DFT results

With B2GP-PLYP-D3(BJ)//ωB97X-D3(BJ), we obtain for the gas-phase dissociation TeCl(NEt2) → TeCl + NEt2 (remark: not checked against measurements) a bond dissociation energy at 0 K of 2.01 eV.